DFT results

r²SCAN+rVV10 predicts that Tl2Re3S6 (space group C2/c) has a bulk modulus of 49 GPa.
DFT-r2SCAN gives Y5SiS4 (space group I4/m, No. 87) a bulk modulus of 90 GPa.
DFT-r2SCAN predicts that Sr4GaSn3 (space group Amm2, No. 38) has a bulk modulus of 36 GPa.
DFT-r2SCAN predicts that TmIr2P2 (space group P4/nmm) has a bulk modulus of 208 GPa.